{"formula": "PdNi5", "sg": "P-3m1", "case": "(10-10) surface, 6.6 Å film", "xc": "MEAM (force field)", "surface energy [J/m2]": 1.78}
{"formula": "RuNiCu2", "sg": "R3m, #160", "xc": "SevenNet-0 (machine-learned potential)", "elastic constant C44 [GPa]": 39.75, "Poisson's ratio (Hill average)": 0.395, "longitudinal speed of sound in a polycrystal [km/s]": 4.749, "transverse speed of sound in a polycrystal [km/s]": 1.975, "elastic Debye temperature [K]": 288.7}
{"formula": "Pb2SSe", "sg": "Pmn2_1, #31", "xc": "MACE-MPA-0 (machine-learned potential)", "volume [Å³/atom]": 28.9}
{"formula": "Ca2LaInSe2S2", "sg": "P2/m, #10", "xc": "DFT-r2SCAN", "shear modulus (Hill average) [GPa]": 24.76, "Young's modulus (Hill average) [GPa]": 63.53, "energy of mixing from Ca2LaInSe4 and Ca2LaInS4 in the P2/m structure [meV/atom]": 7.902, "Poisson's ratio (Hill average)": 0.283, "longitudinal speed of sound in a polycrystal [km/s]": 4.383, "transverse speed of sound in a polycrystal [km/s]": 2.412}